First-principles data

PBE0-D3(BJ)//ωB97X-D3(BJ) gives gas-phase silyl group transfer between Al(CH3)2Cl and SiH2Cl2 producing Al(SiHCl2)(CH3)2 and HCl (remark: not checked against measurements; the saddle lies below the separated products) an activation enthalpy at 298 K (from separated reactants, singlet path) of 138.1 kJ/mol.